{"formula": "Nb2Se", "sg": "P4/nmm", "case": "-1% (001) biaxial strain", "xc": "r2SCAN+D3(BJ)", "length of lattice vector a [Å]": 3.348, "cell parameter along the c axis [Å]": 9.914, "density [g/cm3]": 7.912, "average nearest-neighbor distance ⟨d_NN⟩ [Å]": 2.700, "shortest bond length from Nb to its first coordination sphere [Å]": 2.643, "longest center-to-vertex distance in the Nb coordination polyhedron [Å]": 3.348}